Simulation summary

According to r²SCAN, cubic metallic silver (Ag) [Fm-3m] (sheared along [100] on (001), cell otherwise free to relax) has a d_min(Ag–Ag) at peak stress (neighbor pairs of the unstrained lattice) of 2.83 Å and a d_max(Ag–Ag) at peak stress over the neighbour pairs of the undeformed lattice of 3.14 Å.